Computed values

According to r²SCAN+rVV10, the reaction Ta-N + CH3OH → Ta-OCH3 + H-N of one molecule with one Ta-N bond in Ta₃N₅ with an amorphous structure (at one 1.91 Å bond picked for a low product, with the attacked Ta bonded to 6 N, and the leaving N to 3 Ta at angles of 95° and 112° to the bond) (remark: this method missed its lab check on reaction energies; a learned potential made the glass; other bonds change too; the search is unsure in glasses with a metal; the molecule falls apart with no barrier; the attacked bond doesn't fully break) has a free energy of reaction (each gas at 1 bar, 25 °C) of 0.60 eV, a free energy of reaction (each gas at 1 bar, 400 °C) of 1.39 eV and a free energy of reaction (each gas at 1 bar, 900 °C) of 2.39 eV.